{"compound": "Ta3PtS8", "system": "isolated sheet", "method": "PET-OMAD-S (machine-learned potential)", "remark": "doubtful: the cell and its end members may not have kept one structure", "mixing enthalpy ΔH_mix with respect to TaS2 and PtS2 in the same 2D structure [meV per atom]": 80.20}